Computed values

optB88-vdW gives Y6RuRh5 (Cmmm) an average DOS within approximately ±0.4 eV of the Fermi level of 0.435 states/eV per atom.
DFT (LDA) gives a neutral Zr vacancy in Li2CaZrAs4 (P4mm) (32-atom cell) an average DOS within approximately ±0.4 eV of the Fermi level of 0.446 states/eV per atom.